single Ta atom on freestanding 1H-MoS<sub>2</sub> monolayer with one S vacancy in the top S layer; RPBE on r2SCAN+rVV10 geometries (remark: the same calculation in r2SCAN+rVV10 missed its lab check); energy at the penetration transition state, referenced to the free atom: -1.95 eV; energy at the through-sheet saddle point with respect to an adatom on the defect-free sheet: 0.36 eV
lone tantalum atom on a free-standing one-layer 1T-PtSe<sub>2</sub> membrane with one missing Se atom in the top face; r2SCAN+rVV10 (remark: this method missed its lab check; may not be converged); energy at the penetration transition state, referenced to the free atom: -4.13 eV; saddle-point energy for Ta permeation through the sheet, relative to bulk Ta: 4.18 eV